Simulation summary

PbMgAsO4F [C2/c, no. 15] / mBJ / hole mass (harmonic mean over directions): 2.259 m_e
TiGa2F8 [C2/m, no. 12] / DFT-r2SCAN / hole mass (harmonic mean over directions): 1.264 m_e
Ga3AlPAs3 [P3m1, no. 156], +2% biaxial strain in the (10-10) plane / DFT-PBEsol / hole mass (harmonic mean over directions): 0.124 m_e / energy relative to the unstrained cell: 8.123 meV/atom / mean in-plane stress, positive in tension: 2.970 GPa
delafossite LaCuO2 [R-3m], -0.8% biaxial strain in the (10-10) plane / DFT-PBEsol (remark: doubtful) / hole mass (harmonic mean over directions): 1.903 m_e
caesium cyanide [R3m, no. 160] / DFT (LDA) / hole mass (harmonic mean over directions): 1.824 m_e
MgMnSe2 [P-4m2], +2% biaxial strain in the (001) plane / DFT (LDA) / hole mass (harmonic mean over directions): 0.348 m_e / largest spin moment on one atom: 4.144 μB / magnetocrystalline anisotropy (positive for an easy axis): 0.036 meV/atom / magnetocrystalline anisotropy per volume (positive for an easy axis): 0.229 MJ/m³ / orbital moment of the most magnetic element: 0.018 μB
Bi2OS2 [P4/nmm, no. 129], -2.25% biaxial strain in the (001) plane / rev-vdW-DF2 / hole mass (harmonic mean over directions): 0.186 m_e / energy relative to the unstrained cell: 13.07 meV/atom / mean in-plane stress, positive in tension: -4.162 GPa
Mg2ZnHgSSe3 [Pm, no. 6], at 2 GPa / LMBJ / hole mass (harmonic mean over directions): 0.492 m_e
C10H8P3O6V [C2, no. 5] / HSE06+D3(BJ) (remark: doubtful) / hole mass (harmonic mean over directions): 4.210 m_e
Sc2In3YN6 [P3m1, no. 156] / DFT-r2SCAN (remark: doubtful) / hole mass (harmonic mean over directions): 0.459 m_e
perovskite KNiF3 [Pm-3m], +1.5% biaxial strain in the (001) plane / DFT-PBEsol (remark: doubtful) / hole mass (harmonic mean over directions): 8.010 m_e
alpha-plumbous oxide, +1% uniaxial strain along [100] / r²SCAN+rVV10 (remark: doubtful) / hole mass (harmonic mean over directions): 2.175 m_e
C10H6Tl2F4N4 [C2/m, no. 12], at 2 GPa / N12 (remark: doubtful) / hole mass (harmonic mean over directions): 2.294 m_e
LiNbO3-type zinc metagermanate [R3c, no. 161] / TM / hole mass (harmonic mean over directions): 2.448 m_e
rhombohedral Ba2BiTaO6, -2.4% uniaxial strain along [11-20] / DFT-r2SCAN (remark: doubtful: the cells may differ in a second way, such as a distortion that only some of them made, so their differences needn't come from the stated change) / hole mass (harmonic mean over directions): 0.416 m_e
KGaSnS4 [I-4, no. 82] / DFT-PBEsol (remark: doubtful) / hole mass (harmonic mean over directions): 1.231 m_e
SrPdH6 [R-3m] / DFT-r2SCAN / hole mass (harmonic mean over directions): 0.436 m_e / median energy of the optical transitions: 5.290 eV
MgCdZn2S4 [R3m, no. 160], +0.75% biaxial strain in the (0001) plane / DFT-r2SCAN / hole mass (harmonic mean over directions): 0.579 m_e / energy relative to the unstrained cell: 0.799 meV/atom / mean in-plane stress, positive in tension: 0.892 GPa
CO2 [P21/c] / DFT-PBEsol (remark: doubtful) / hole mass (harmonic mean over directions): 3.508 m_e
ScGaO3 [C2/c, no. 15] / SCAN / hole mass (harmonic mean over directions): 2.292 m_e
h-BN [P63/mmc], +1.5% uniaxial strain along [1-100] / rev-vdW-DF2 (remark: doubtful) / hole mass (harmonic mean over directions): 0.976 m_e
Hg2SnSiP4 [I-4, no. 82] / WC / hole mass (harmonic mean over directions): 0.114 m_e
FrCsAu6Se4 [C2/m, no. 12], +2.4% biaxial strain in the (010) plane, other dimensions held / DFT-PBEsol / hole mass (harmonic mean over directions): 0.464 m_e / energy relative to the unstrained cell: 2.673 meV/atom / mean in-plane stress, positive in tension: 0.567 GPa
GaB3N4 [Imm2, no. 44], at 8 GPa / rev-vdW-DF2 / hole mass (harmonic mean over directions): 0.784 m_e